Calculated properties

PBEsol gives Mg3Ag4Al in I4/mmm a formation energy of -0.24 eV per atom. MACE-MPA-0 (machine-learned potential) predicts that tetragonal Hf8Si in I4/mmm, no. 139 has a formation energy of -0.09 eV per atom. RPA@r²SCAN gives Y2CS in R-3m a formation energy of -1.62 eV per atom. LDA gives orthorhombic IrTaNb2O8 in Imm2, no. 44 (remark: doubtful: it includes the strain energy of another functional's geometry) a formation energy of -2.56 eV per atom. SevenNet-0 (machine-learned potential) predicts that PdCuSbSeS in Cmc21 has a formation energy of -0.34 eV per atom. BEEF-vdW gives orthorhombic CuGeP2 in Ama2, no. 40 (remark: doubtful: it includes the strain energy of another functional's geometry) a formation energy of -0.02 eV per atom. r²SCAN gives rhombohedral Ga2Ru3Nb3 in R3m, no. 160 a formation energy of -0.37 eV per atom. r²SCAN predicts that rhombohedral HgAsP in R3m, no. 160 has a formation energy of 0.04 eV per atom. AM05 gives trigonal B4NP2Sb in P3m1, no. 156 (remark: doubtful: it includes the strain energy of another functional's geometry) a formation energy of 0.09 eV per atom. LDA gives trigonal ordered InP0.5As0.5 in P-3m1, no. 164 (12% unlike-species pairs, P-3m1 ordering) (remark: doubtful: it includes the strain energy of another functional's geometry) a formation energy of 0.01 eV per atom. rev-vdW-DF2 gives monoclinic Sn3Mo2Se10 in C2/m, no. 12 a formation energy of -0.32 eV per atom. MACE-MPA-0 (machine-learned potential) gives rhombohedral GaTi3Mn2S8 in R-3m, no. 166 (remark: not the ground state) a formation energy of -1.02 eV per atom. OFR2 gives rhombohedral Hg3BeS4 in R3m, no. 160 (remark: doubtful: it includes the strain energy of another functional's geometry) a formation energy of -0.34 eV per atom. r²SCAN+rVV10 predicts that Ag2MoTe4 in I-42m has a formation energy of -0.04 eV per atom. MACE-MPA-0 (machine-learned potential) gives monoclinic Ta3LiO8 in P21/c, no. 14 a formation energy of -2.97 eV per atom. r²SCAN predicts that Cd4SSe3 in Cmmm has a formation energy of -0.65 eV per atom. r²SCAN gives Mg6CuGa2 in P-62m a formation energy of -0.12 eV per atom. PBEsol predicts that tetragonal HgAg3Y4 in P4/mmm, no. 123 has a formation energy of -0.41 eV per atom. rVV10 gives monoclinic CCl3F3Si in C2/m, no. 12 a formation energy of -1.49 eV per atom. rev-vdW-DF2 predicts that rhombohedral AgSb2Se4 in R-3m, no. 166 has a formation energy of -0.22 eV per atom. PBE+U predicts that tetragonal Sn2EuSi2 in P42mc, no. 105 has a formation energy of 0.00 eV per atom. LDA gives wurtzite indium(III) arsenide in P63mc, no. 186 a formation energy of -0.20 eV per atom. As measured, InAs (F-43m) has a formation enthalpy of -57.74 kJ/mol (298 K). r²SCAN gives IrSbP in P21/c a formation energy of -0.65 eV per atom. HSE06 predicts that rhombohedral ordered Ba0.5Sr0.5Cd in R3m, no. 160 has a formation energy of -0.24 eV per atom. r²SCAN predicts that rhombohedral Y5C in R-3m, no. 166 has a formation energy of -0.20 eV per atom. PBEsol gives rhombohedral Co2La2Ge in R-3m, no. 166 a formation energy of -0.32 eV per atom. PBEsol predicts that trigonal Ti3Sc2N4 in P-3m1, no. 164 has a formation energy of -1.84 eV per atom. SevenNet-l3i5 (machine-learned potential) predicts that rhombohedral BiTlF6 in R-3, no. 148 has a formation energy of -1.97 eV per atom. PBEsol gives rhombohedral AlCsCl2Br2 in R3m, no. 160 a formation energy of -1.30 eV per atom. r²SCAN+D3(BJ) gives monoclinic Pt2NbSe6 in C2/m, no. 12 a formation energy of -0.52 eV per atom. r²SCAN gives La10Ag8LiZn in I4/mmm a formation energy of -0.24 eV per atom. LDA predicts that orthorhombic MoTi4GeSi2 in Imm2, no. 44 (remark: doubtful: it includes the strain energy of another functional's geometry) has a formation energy of -0.47 eV per atom.